Simulation summary

compound; space group; system; theory; result
Mg5Au3Sn; P63/mcm; -; r²SCAN; atomic volume 19.4 Å3/atom
Al5Si; Cm; -; r²SCAN; density of electronic states at ε_F 0.39 per eV per atom
BaZnIrO5; C2/c; -; r²SCAN; "mean Bader effective charge Q_B of Ba 1.64 e; mean Bader effective charge Q_B of Zn 1.34 e; mean Bader effective charge Q_B of Ir 2.31 e; mean Bader effective charge Q_B of O -1.06 e"
cubic K2TeCl6; Fm-3m; -; r2SCAN+rVV10; "electron density-of-states effective mass 1.4 mₑ; effective conduction band density of states (300 K) 4.1e+19 cm⁻³; energy distance from the lowest conduction band to the next 0.98 eV; hole effective mass 1.8 mₑ; m_dh* 8.6 mₑ; effective density of states for holes at T = 300 K 6.3e+20 cm⁻³"
MgTi; P4/nmm; -; r²SCAN; density of electronic states at ε_F 0.51 per eV per atom
Ca4SnAs; P4/mmm; -; r²SCAN; atomic volume 31.9 Å3/atom
Ba3Y3ScSe8; R-3m; -; r2SCAN+rVV10; "colour parameter L* 43; color coordinate a* 1; CIELAB b* (+ yellow, − blue) -12; C* value in CIELAB color space 12"
BaSrIn2Sn2; P63/mmc; -; r²SCAN; "plasma frequency 2.14 eV; square root of the mean-square Fermi velocity 4.49 ×10⁵ m/s; ρ_0λ product 51.3 ×10⁻¹⁶ Ω m²; minimum unscreened plasma frequency 1.76 eV; maximum plasma energy ħω_p 2.76 eV; ρλ along the most favorable axis 32.7 ×10⁻¹⁶ Ω m²"
CrAu8; I4/mmm; -; r²SCAN; "size of the spin moment per chromium atom with spin-orbit interaction included 3.81 Bohr magnetons; total spin moment M_spin with spin–orbit coupling (SOC) 4.35 μB per formula unit"
V4WPt5; P4/mmm; -; r²SCAN; "3d orbital population per V atom (occupied states) 3.9; centre of gravity of the occupied V 3d states with respect to the Fermi energy -1.77 eV; 5d orbital population per W atom (occupied states) 5.0; centre of gravity of the occupied W 5d states with respect to the Fermi energy -3.34 eV; 5d orbital population per Pt atom (occupied states) 8.8; centre of gravity of the occupied Pt 5d states with respect to the Fermi energy -4.35 eV"
Fr2NpS3; C2/c; -; r2SCAN+rVV10; "mean Bader effective charge Q_B of Fr 0.82 e; mean Bader effective charge Q_B of Np 1.94 e; mean Bader effective charge Q_B of S -1.19 e"
Mo2Co3Ir3; Amm2; -; r²SCAN; density of electronic states at ε_F 0.61 per eV per atom
CaAg2ZnF8; P-1; -; r²SCAN; "electron density-of-states effective mass 10 mₑ; effective conduction band density of states (300 K) 8.1e+20 cm⁻³; energy difference from the first conduction band to the next with the same spin 0.07 eV; hole effective mass 7.1 mₑ; m_dh* 9.1 mₑ; effective density of states for holes at T = 300 K 6.9e+20 cm⁻³"
Ba8As3NI4; R-3m; -; r2SCAN+rVV10; "hull distance 41 meV per atom; atomization energy per atom 3.95 eV/atom; theoretical density 4.93 g cm⁻³; formation enthalpy with spin-orbit coupling -1.598 eV/atom"
BaW16O42(P2O7)2; C2/m; -; r2SCAN+U; "ε′(633 nm) 0.90; absorptive part ε_2 of the complex permittivity for 633 nm light 0.24"
CaLaSe2; P4/mmm; -; r2SCAN+rVV10; heat of formation -2.26 eV/atom
Pd2Zn; Pnma; -; r²SCAN; "shear modulus 52.0 GPa; Young's modulus (Y) 141 GPa; Poisson's ratio 0.36; theoretical density 10.8 g cm⁻³; K 165 GPa; elastic anisotropy index Aᵁ 0.55"
C14H24Si2; C2/m; -; r2SCAN+rVV10; "Bader volume averaged over Si sites 4.5 Å3; Bader volume averaged over C sites 14.1 Å3; Bader volume averaged over H sites 7.1 Å3"
BaLaAlO4; P21/m; -; r²SCAN; "Bader volume averaged over Ba sites 25.5 Å3; Bader volume averaged over La sites 18.6 Å3; Bader volume averaged over Al sites 3.5 Å3; Bader volume averaged over O sites 17.2 Å3"
InSb2Te4; Cmcm; -; r2SCAN+rVV10; "ε′(633 nm) 2.0; absorptive part ε_2 of the complex permittivity for 633 nm light 36"
BaAl2Sb2; R-3m; 121Sb Mössbauer parameters; r2SCAN+rVV10; "chemical isomer shift of antimony with respect to InSb 1.22 mm/s; quadrupolar coupling constant at the Sb nucleus 5.20 mm/s; main component V_zz of the EFG tensor at Sb -11.9 ×10²¹ V/m²; EFG asymmetry parameter η at the Sb site 0.00"
V6Rh5Pd; Pm; -; r²SCAN; density of electronic states at ε_F 0.54 per eV per atom
KAg2PSe3S; Cm; -; HSE06; calculated bandgap energy 1.48 eV
C32H20Cl4Cu2N2O8; C2/m; -; r2SCAN+rVV10 shifted to the HSE06 gap; "long-wavelength index of refraction 1.68; high-frequency dielectric constant 2.81; index of refraction n for 589 nm light 1.70; birefringence in the long-wavelength limit 0.100; 589 nm birefringence 0.102; Abbe number 37"
MgNbIrZn; F-43m; -; r2SCAN shifted to the HSE06 gap; "long-wavelength index of refraction 5.52; high-frequency dielectric constant 30.5; index of refraction n for 589 nm light 5.38; optical absorption edge at 1 μm⁻¹ (direct transitions only) 1.00 eV; calculated excess of the optical onset over the energy gap 0.60 eV; optical absorption edge at 10 μm⁻¹ (direct transitions only) 1.17 eV"
Zr3RuRh2; P4/mmm; -; r²SCAN; mean interband ε″ (800–2500 nm) 31
Sc8CoSn2; Immm; -; r²SCAN; heat of formation -0.36 eV/atom
Mg2Pt9Sn; P4/mmm; -; r²SCAN; "elastic constant C11 292 GPa; elastic constant C12 176 GPa; elastic constant C13 171 GPa; elastic constant C33 285 GPa; elastic constant C44 93.0 GPa; elastic constant C66 107 GPa"
MgZr2In5; Pbam; -; r²SCAN; "elastic constant C11 136 GPa; elastic constant C12 56.5 GPa; elastic constant C13 53.7 GPa; elastic constant C22 134 GPa; elastic constant C23 55.5 GPa; elastic constant C33 132 GPa"
Sr3Pd2Bi3; Cmcm; -; r2SCAN+rVV10; "shear modulus 28.2 GPa; Young's modulus (Y) 71.7 GPa; Poisson's ratio 0.27; theoretical density 8.03 g cm⁻³; K 52.3 GPa; elastic anisotropy index Aᵁ 0.05"
Zr4SnC3; P63/mmc; -; r²SCAN; "ε′(633 nm) 2.5; absorptive part ε_2 of the complex permittivity for 633 nm light 20"
In2CrGeSe6; C2/c; -; r2SCAN+rVV10; heat of formation -0.52 eV/atom